| compound | space group | case | method | remark | calculated band-gap energy [eV] | measured |
|---|---|---|---|---|---|---|
| K4H3F | I4/mmm | (100) surface, slab thickness = 8.2 Å | HSE | - | 3.79 | - |
| MoPd2Au2 | P-3m1 | (10-10) surface, slab thickness = 4.8 Å | r2SCAN+SOC | - | 0.00 | - |
| LiScSi2O6 | C2/c | (001) surface, 5.0 Å film | HISS | - | 5.62 | - |
| TiV4Pt5 | P4/mmm | (110) surface, slab thickness = 5.7 Å | GGA-PBEsol | - | 0.00 | - |
| Fe2SN3 | Pm | - | HSE | doubtful: it relaxed to a cell whose proportions differ from the given one's by over 8% | 0.00 | - |
| Mn3Pd7 | C2/m | (100) surface, slab thickness = 20.3 Å | HSE | not the ground state | 0.00 | - |
| ZrPbO4 | I41/a | (110) surface, slab thickness = 7.4 Å | r²SCAN | - | 1.23 | - |
| Y2IrSi2 | C2/m | - | HISS | - | 0.00 | - |
| RbBr2Cl | Cm | (010) surface, slab thickness = 7.7 Å | HSE | - | 3.15 | - |
| Pd3Ge | Pnma | (010) surface, 3.9 Å film | HISS | - | 0.00 | - |
| ZrGeO4 | I41/amd | (110) surface, 9.5 Å film | AM05 | - | 3.67 | - |
| WMoS2Te2 | P2/m | freestanding sheet, number of layers: 2 | HISS | - | 1.54 | - |
| TiTaMo2 | Cmcm | (001) surface, slab thickness = 6.7 Å | HSE12 | - | 0.00 | - |
| YRhBi2 | P4/nmm | - | HSE | - | 0.00 | - |
| Zr3CoNi2Al3 | P-62m | - | HISS | - | 0.00 | - |
| PdNi2 | P-3m1 | - | PBEsol+DMFT | - | 0.00 | - |
| NaLuSe2 | R-3m | (11-20) surface, slab thickness = 6.0 Å | sX-LDA | - | 1.86 | - |
| ZnS | C222 | - | HSE06+D3(BJ) | - | 2.54 | ZnS (phase not stated): band gap 3.6 eV (300 K) |
| AuInSn | F-43m | - | HSEsol+SOC | - | 0.00 | - |
| Mo3MnGa2C2 | P3m1 | - | HSE | - | 0.00 | - |
| CdHg2ZnS4 | I-42m | (100) surface, slab thickness = 11.5 Å | HISS+SOC | - | 2.14 | - |
| Ba2CN2I2 | C2/m | (010) surface, slab thickness = 4.7 Å | HSE | - | 4.17 | - |
| LaBrI2 | P21/m | (001) surface, slab thickness = 7.5 Å | HSE | - | 3.85 | - |
| La2AgP2O | C2/m | - | HSE | - | 0.61 | - |